First-principles data

zirconium sulfocarbide MAX phase (space group No. 194), neutral sulfur self-interstitial, 32-atom simulation cell, with respect to the elemental phases; r2SCAN; defect formation energy 5.0 eV
spinel magnesium gallium oxide, neutral gallium monovacancy, 28-atom simulation cell, with respect to the elemental phases; PBE; defect formation energy 8.8 eV
SnPtS2Se2 (space group No. 156), neutral platinum monovacancy, 24-atom simulation cell, with respect to the elemental phases; MACE-MPA-0 (machine-learned potential) (remark: doubtful: it includes the strain energy of another functional's geometry); defect formation energy 3.4 eV
Sn4S5Se3 (space group No. 6), neutral selenium monovacancy (site 2 of 3), 24-atom simulation cell, with respect to the elemental phases; PBEsol+D3(BJ) (remark: doubtful: it includes the strain energy of another functional's geometry); defect formation energy 1.6 eV
PbCdSSe (space group No. 160), neutral sulfur monovacancy, 28-atom simulation cell, with respect to the elemental phases; r²SCAN+rVV10; defect formation energy 2.9 eV
GaAlAs2 (space group No. 160), neutral gallium self-interstitial, 32-atom simulation cell, with respect to the elemental phases; vdW-DF-cx (remark: doubtful: it includes the strain energy of another functional's geometry); defect formation energy 2.6 eV
lutetium orthoaluminate (space group No. 8), neutral lutetium monovacancy (7-fold site), 30-atom simulation cell, with respect to the elemental phases; WC (remark: doubtful: it includes the strain energy of another functional's geometry); defect formation energy 12.2 eV
stannite-type copper cadmium tin selenide, neutral tin self-interstitial, 32-atom simulation cell, with respect to the elemental phases; vdW-DF-cx (remark: doubtful: it includes the strain energy of another functional's geometry); defect formation energy 2.2 eV
MgZnGe2O6 (space group No. 146), neutral antisite magnesium on the zinc sublattice, 40-atom simulation cell, with respect to the elemental phases; MACE-MPA-0 (machine-learned potential); defect formation energy -2.8 eV
CdZnSe2 (space group R3m), neutral Se vacancy (next to 3 Cd and 1 Zn), under +2% of biaxial strain in the (0001) plane ({111} on the underlying cubic axes), 28-atom cell, from the pure elements; r2SCAN (remark: doubtful: it includes the strain energy of another functional's geometry); defect formation energy 2.5 eV
Sb2Se2Te, neutral selenium monovacancy (3-fold site) in a sheet, in-plane strain εxx = εyy = +1.5%, 35 atoms per cell, elemental reference states; PET-MAD-S 1.6 (machine-learned potential); defect formation energy 1.2 eV
Ge5Si3 (space group No. 156), neutral germanium monovacancy (site 3 of 5), 32-atom simulation cell, Si-rich chemical potentials; MACE-MPA-0 (machine-learned potential); defect formation energy 2.0 eV